Computed values

Be-Hf co-doped wurtzite GaN with 25% Be and 25% Hf on the cation sites, unstressed single-domain crystal, disorder represented by a single Ga₂₄Be₁₂Hf₁₂N₄₈ quasirandom cell / r²SCAN (remark: not checked against measurements) / elastic modulus C11: 260 GPa / elastic modulus C12: 127 GPa / elastic modulus C13: 114 GPa / elastic modulus C33: 253 GPa / elastic modulus C44: 89 GPa
gaseous InMe2(NHMe), name: dimethyl(methylamido)indium / ωB97M-V//ωB97X-D3(BJ) / In 5p character of the excess-electron orbital in the relaxed anion: 43 % / In 5s character of the excess-electron orbital in the relaxed anion: 20 % / C 2p character of the excess-electron orbital in the relaxed anion: 8 % / N 2p character of the excess-electron orbital in the relaxed anion: 8 % / H 1s character of the excess-electron orbital in the relaxed anion: 5 % / proportion of the added electron's orbital lying outside the occupied shells of the free atoms at the optimized anion geometry: 11 %